Simulation summary

[DFT (PBEsol)] triclinic Y6Si2AsTe3 [P-1, triclinic], neutral yttrium vacancy defect (Vac_Y) (next to 3 Si and 3 Te), 36-atom supercell, elemental reference states: defect formation energy = 4.6 eV
[HSE06 hybrid DFT] WSTe, neutral tellurium vacancy defect (Vac_Te) in a sheet, 48-atom host supercell: computed largest spacing between adjacent energy levels near the Fermi level = 1.402 eV, computed HOMO-LUMO gap = 1.402 eV
[PBEsol+DMFT] NiSbO2 [C2221]: maximum dynamically screened moment of a d shell in the paramagnetic state = 0.905 μB, max. d-shell μ_inst = 1.054 μB
[PBEsol+D3(BJ)] monoclinic In3Se2S2 (110) surface [C2/m, monoclinic], 14.8 Å thick: IP = 5.4 eV
[r²SCAN+D4] MgCdSSe [P3m1], Ag substituting for Mg (next to 4 Se), 1 in 8 (remark: doubtful: the moment doesn't fit the electron count, so bands are partly filled on this k-mesh): net μ_spin per cell = 0.778 μB, largest local magnetic moment (spin contribution) = 0.143 μB
[r2SCAN meta-GGA] orthorhombic NbVMo2B4 (010) surface [Amm2, orthorhombic], 4.7 Å thick: mean nearest-neighbour distance = 1.995 Å, vertical distance between the film's topmost and bottommost nuclei = 3.176 Å, closest atom–atom distance = 1.709 Å
[HSE06 hybrid DFT] tetragonal Ba4Se3Te [I4/mmm, tetragonal]: bulk modulus B_0 = 36 GPa
[DFT-LDA] tetragonal spinel ZnV2O4, lead at the vanadium position (Pb_V), 1 out of 8 (remark: doubtful: it includes the strain energy of another functional's geometry): energy of substitution = 3.8 eV
[DFT (PBEsol)] HfNb2Mo [F-43m], Zr substituting for Hf, 1 in 8: energy of substitution = 0.0 eV
[optB88-vdW] rhombohedral HfNb3WC5 [R3m, rhombohedral]: N(E) within ~0.4 eV of E_F = 0.338 states/eV per atom
[DFT (PBEsol)] tetragonal PuMn2Si2 (100) surface [I4/mmm, tetragonal], 7.6 Å thick: work function Φ = 3.9 eV
[MACE-MPA-0 (machine-learned potential)] tetragonal RuNi4Al5 (110) surface [P4/mmm, tetragonal], 4.1 Å thick: surface energy = 1.7 J m-2
[HSE06 hybrid DFT] BaPt2Al2 [P4/nmm], neutral Pt interstitial, 30-atom cell: N(E) within ~0.4 eV of E_F = 0.419 states/eV per atom
[r²SCAN+SOC] trigonal Y2HfP3 [P-3m1, trigonal], neutral yttrium vacancy defect (Vac_Y), 24-atom supercell, elemental reference states (remark: doubtful: it includes the strain energy of another functional's geometry): defect formation energy = 5.3 eV
[DFT (PBEsol)] monoclinic Ti10B3C3Si4 [P2/m, monoclinic]: N(E) within ~0.4 eV of E_F = 0.335 states/eV per atom, formation energy referenced to the R-3m phases of Ti5C3Si2 and Ti5B3Si2 = -6.147 meV/atom
[r2SCAN meta-GGA] Ga2B2P3Sb [P1], neutral B-on-P antisite (site 3 of 6), 32-atom cell: maximum host-atom displacement = 0.263 Å
[r2SCAN meta-GGA] WMo2Ge4Si2 [Fmm2]: N(E) within ~0.2 eV of E_F = 0.110 states/eV per atom
[r²SCAN+D3(BJ)] HfZrTi2Se8 [C2/m], sheet, 2 layers: cleaving energy = 0.4 J m-2
[r2SCAN meta-GGA] trigonal Y6RhTe2 [P31m, trigonal], neutral native tellurium interstitial (Te_i), 27-atom supercell, elemental reference states: defect formation energy = -0.3 eV
[HISS] trigonal Mg3La3Ir2Au [P31m, trigonal], neutral lanthanum vacancy defect (Vac_La), 27-atom host supercell: N(E) within ~0.4 eV of E_F = 0.453 states/eV per atom
[rSCAN] tetragonal AgSbH4F2 [I4/mmm, tetragonal] (remark: doubtful: it includes the strain energy of another functional's geometry): E_form = -0.5 eV atom⁻¹
[HSE06 hybrid DFT] tetragonal Hf4VC5 (001) surface [I4/mmm, tetragonal], 11.2 Å thick (remark: doubtful: it includes the strain energy of another functional's geometry): surface energy = 1.8 J m-2
[DD-r²SCANH] monoclinic LaBiO4 [P21/c, monoclinic], sulfur at the oxygen position (S_O) (site 4 of 4), 1 out of 16: computed largest spacing between adjacent energy levels near the Fermi level = 2.264 eV, computed HOMO-LUMO gap = 2.260 eV
[DFT (PBEsol)] monoclinic Sc3In2Al3N8 [P2/m, monoclinic], neutral native nitrogen interstitial (N_i), 32-atom supercell, elemental reference states: defect formation energy = 3.4 eV
[DFT-LDA] BeO [F-43m], (110) surface, 13.4 Å film: surface energy = 1.9 J m-2
[HISS] alpha-Li2O (311) surface, 9.7 Å thick (remark: doubtful: it includes the strain energy of another functional's geometry): surface energy = 1.7 J m-2
[BEEF-vdW] Ti3Cu2Al4 [C2/m], (001) surface, 6.8 Å film (remark: doubtful: it includes the strain energy of another functional's geometry): surface energy = 1.7 J m-2
[TM] AlB2-type ScB2, calcium at the scandium position (Ca_Sc), 1 out of 8 (remark: doubtful: it includes the strain energy of another functional's geometry): energy of substitution = 2.9 eV
[DFT (PBEsol)] tetragonal LaAu2In2 [I4/mmm, tetragonal]: minimum optical phonon frequency ω_min at the Γ point (imaginary modes negative) = 43.65 cm-1
[DFT (PBEsol)] orthorhombic Au6Sn3Bi (100) surface [Cmc21, orthorhombic], 9.3 Å thick: surface energy = 0.5 J m-2
[r2SCAN meta-GGA] Pt7Ag5 [C2/m]: a-axis lattice constant = 9.787 Å, b-axis length = 5.617 Å, unit cell dimension c = 8.436 Å
[optB88-vdW] Fe2CrO5 [C2/c], neutral Fe vacancy, 48-atom cell: N(E) within ~0.4 eV of E_F = 0.667 states/eV per atom, electron spin polarization in an energy window around E_F = -0.51 %, net μ_spin per cell = 2.437 μB, largest local magnetic moment (spin contribution) = 2.147 μB